DFT results

Crystal, Space group, Method, Minimum pair distance r_min around Y sites [Å]
monoclinic yttrium(III) oxide, "C2/m, #12", DFT (PBEsol), 2.173